optB88-vdW//r²SCAN+rVV10 run on non-crystalline HfO₂ with 6.7 surface OH groups per square nanometer, reaction O-H* + HfCp(OMe)3 → O-Hf(C5H5)(OMe)2* + MeOH (HfCp(OMe)3 = (cyclopentadienyl)trimethoxohafnium) at a full inhibitor layer of acetic acid (bound by AcOH + OH* → C2H3O2* + H2O; 6.7 per nm²), less one molecule per cell,, slab cell with a surface area of 1.19 nm² (remark: not checked against measurements; a spectator ligand has slipped on or left its metal; one patch of a glass that a learned potential made; other bonds change too) finished: ΔE_rxn (separated reactants → adsorbed products) = -0.62 eV
optB88-vdW//r²SCAN+rVV10 run on bare TiN(100), reaction [C6H6N]* + Ru(chd)(CO)3 → [C6H6N]Ru(chd)(CO)2* + CO (Ru(chd)(CO)3 = tricarbonyl(1,3-cyclohexadiene)ruthenium) at a full inhibitor layer of aniline (bound by aniline → C6H6N* + ½ H2; 4.5 per nm²), less one molecule per cell,, 1.78 nm² cell (remark: not checked against measurements) finished: ΔE_rxn (separated reactants → adsorbed products) = 0.57 eV